r2SCAN gives FePt5Cu2 (space group I4/mmm) a formation energy of -0.2 eV atom⁻¹.